Calculated properties

Q: What does r2SCAN give for a neutral Ir-on-Rh antisite defect in PdRhIrFe in P4mm, tetragonal (32-atom cell) (remark: doubtful)?
A: The mean outward shift of the defect site's first shell of neighbours is -0.003 Å and the largest shift of a host atom is 0.011 Å.

Task: estimate the r2SCAN result for a neutral Zn-site vacancy (site 4 of 5) in ordered Mg$_{0.375}$Zn$_{0.625}$O in R3m, rhombohedral (48-atom cell).
Answer: mean outward shift of the defect site's first shell of neighbours 0.222 Å and largest shift of a host atom 0.240 Å

Task: estimate the r2SCAN result for a neutral Cu-site vacancy (next to 8 Al and 2 Ir) in Al$_8$Cu$_2$IrRu in P422, tetragonal (48-atom cell).
Answer: mean outward shift of the defect site's first shell of neighbours -0.056 Å and largest shift of a host atom 0.096 Å

Q: What does r2SCAN give for a neutral Fe-site vacancy in Co$_3$FeSi$_4$ in R3, rhombohedral (32-atom cell)?
A: The mean outward shift of the defect site's first shell of neighbours is -0.036 Å and the largest shift of a host atom is 0.144 Å.

Q: What does r2SCAN give for a neutral Ga-site vacancy in Al$_5$GaN$_6$ in Amm2, orthorhombic (48-atom cell)?
A: The mean outward shift of the defect site's first shell of neighbours is 0.060 Å and the largest shift of a host atom is 0.338 Å.

Task: estimate the r2SCAN result for a neutral N-site vacancy (site 1 of 5) in ordered Sc$_{0.375}$In$_{0.375}$Ga$_{0.25}$N in C2/m, monoclinic (48-atom cell).
Answer: mean outward shift of the defect site's first shell of neighbours 0.042 Å and largest shift of a host atom 0.203 Å

Task: estimate the PBEsol result for a neutral Al vacancy (next to 4 N) in Ga4Al4N5As3 in Cm (32-atom cell) (remark: doubtful: a label or description may not fit the structure that was computed).
Answer: mean outward shift of the defect site's first shell of neighbours 0.345 Å

Task: estimate the r2SCAN result for a neutral Fe vacancy (next to 4 Fe and 6 Ga) in ScFe5Ga7 in Cm (26-atom cell).
Answer: mean outward shift of the defect site's first shell of neighbours -0.015 Å and largest shift of a host atom 0.079 Å

Q: What does r2SCAN give for a neutral Ca-on-La antisite in BaCaLa in P4/nmm (24-atom cell)?
A: The mean outward shift of the defect site's first shell of neighbours is 0.043 Å and the largest shift of a host atom is 0.125 Å.

Q: What does r2SCAN give for a neutral Sc-on-Pt antisite defect (14-fold site) in Pt$_3$Sc$_2$Mg$_2$ in R-3m, rhombohedral (49-atom cell)?
A: The mean outward shift of the defect site's first shell of neighbours is 0.023 Å and the largest shift of a host atom is 0.148 Å.

Q: What does r2SCAN give for a neutral Zn-site vacancy (4-fold site) in GaZn$_3$Pd$_4$Ba$_2$ in P-4m2, tetragonal (30-atom cell)?
A: The mean outward shift of the defect site's first shell of neighbours is 0.033 Å and the largest shift of a host atom is 0.077 Å.

Task: estimate the r2SCAN result for a neutral Ba-site vacancy (12-fold site) in MgSrBa$_2$ in P4mm, tetragonal (32-atom cell).
Answer: mean outward shift of the defect site's first shell of neighbours -0.114 Å and largest shift of a host atom 0.445 Å

Q: What does r2SCAN give for a neutral Mg-on-In antisite defect (site 1 of 2) in In$_3$Rh$_4$Mg in I4/mmm, tetragonal (32-atom cell)?
A: The mean outward shift of the defect site's first shell of neighbours is -0.006 Å and the largest shift of a host atom is 0.049 Å.

Q: What does r2SCAN give for a neutral As vacancy in MgNi4As2 in P42/mnm (28-atom cell)?
A: The mean outward shift of the defect site's first shell of neighbours is 0.093 Å and the largest shift of a host atom is 1.642 Å.

Task: estimate the r2SCAN result for a neutral As-site vacancy (site 2 of 2) in ordered GaAs$_{0.4}$Sb$_{0.6}$ in Cm, monoclinic (30-atom cell).
Answer: mean outward shift of the defect site's first shell of neighbours -0.203 Å and largest shift of a host atom 0.811 Å

Task: estimate the r2SCAN result for a neutral Ca-site vacancy (site 2 of 3) in InCa$_5$ in P4/mmm, tetragonal (24-atom cell).
Answer: mean outward shift of the defect site's first shell of neighbours -0.408 Å and largest shift of a host atom 0.411 Å

Task: estimate the r2SCAN result for a neutral N vacancy (site 4 of 4) in InAl2N3 in R3 (24-atom cell).
Answer: mean outward shift of the defect site's first shell of neighbours 0.094 Å and largest shift of a host atom 0.116 Å

Q: What does r2SCAN give for a neutral Cl-site vacancy in MnTlCs$_2$Cl$_6$ in Fm-3m, cubic (40-atom cell)?
A: The mean outward shift of the defect site's first shell of neighbours is 0.233 Å and the largest shift of a host atom is 0.280 Å.

Q: What does r2SCAN give for a neutral Ca-site vacancy in Sn$_3$GaPt$_4$Ca$_2$ in P-4m2, tetragonal (30-atom cell)?
A: The mean outward shift of the defect site's first shell of neighbours is -0.008 Å and the largest shift of a host atom is 0.166 Å.

Q: What does r2SCAN give for a neutral Ag-site vacancy (site 1 of 2) in Zn$_3$Ag$_4$ in I4/mmm, tetragonal (35-atom cell)?
A: The mean outward shift of the defect site's first shell of neighbours is -0.117 Å and the largest shift of a host atom is 0.334 Å.

Task: estimate the r2SCAN result for a neutral Al-site vacancy (site 2 of 5) in Al$_7$CuNiPt$_3$ in Amm2, orthorhombic (24-atom cell).
Answer: mean outward shift of the defect site's first shell of neighbours 0.042 Å and largest shift of a host atom 0.084 Å

Q: What does r2SCAN give for a neutral Al-site vacancy in AlCu$_3$Sc$_2$ in P6$_3$/mmc, hexagonal (36-atom cell)?
A: The mean outward shift of the defect site's first shell of neighbours is -0.038 Å and the largest shift of a host atom is 0.046 Å.

Q: What does r2SCAN give for a neutral Zr-site vacancy (site 2 of 2) in AlZn$_2$Pd$_3$Zr$_3$ in Amm2, orthorhombic (27-atom cell)?
A: The mean outward shift of the defect site's first shell of neighbours is -0.038 Å and the largest shift of a host atom is 0.223 Å.

Q: What does r2SCAN give for a neutral Si-on-Rh antisite defect in Rh$_4$SrSi$_3$ in P4/mmm, tetragonal (32-atom cell)?
A: The mean outward shift of the defect site's first shell of neighbours is 0.177 Å and the largest shift of a host atom is 0.256 Å.

Task: estimate the r2SCAN result for a neutral Al-on-Y antisite defect in AlY$_3$O in Pm-3m, cubic (40-atom cell).
Answer: mean outward shift of the defect site's first shell of neighbours 0.019 Å and largest shift of a host atom 0.127 Å

Task: estimate the r2SCAN result for a neutral Au-site vacancy in Al$_6$AuLa$_2$Ge$_4$ in R-3m, rhombohedral (52-atom cell).
Answer: mean outward shift of the defect site's first shell of neighbours -0.134 Å and largest shift of a host atom 0.228 Å

Task: estimate the PBEsol result for a neutral Te vacancy (8-fold site) in PuTe2 in P4/nmm (24-atom cell).
Answer: mean outward shift of the defect site's first shell of neighbours -0.130 Å and largest shift of a host atom 0.335 Å

Q: What does r2SCAN give for a neutral Mg-on-Zn antisite (site 1 of 3) in MgZn7S8 in P3m1 (32-atom cell)?
A: The mean outward shift of the defect site's first shell of neighbours is 0.067 Å and the largest shift of a host atom is 0.074 Å.

Task: estimate the r2SCAN result for a neutral Ti vacancy in Al4Ti2C5 in R-3m (33-atom cell).
Answer: mean outward shift of the defect site's first shell of neighbours 0.114 Å and largest shift of a host atom 0.148 Å

Q: What does r2SCAN give for a neutral W vacancy in NbWMo6 in P4/mmm (32-atom cell)?
A: The mean outward shift of the defect site's first shell of neighbours is -0.023 Å and the largest shift of a host atom is 0.032 Å.

Task: estimate the r2SCAN result for a neutral vanadium-site vacancy in AlNi$_2$V in P4/mmm, tetragonal (32-atom cell).
Answer: mean outward shift of the defect site's first shell of neighbours -0.018 Å and largest shift of a host atom 0.030 Å

Q: What does r2SCAN give for a neutral Mn-site vacancy (4-fold site) in Mn$_3$Cr$_3$O$_8$ in C2/m, monoclinic (28-atom cell) (remark: not the ground state)?
A: The mean outward shift of the defect site's first shell of neighbours is 0.089 Å and the largest shift of a host atom is 0.292 Å.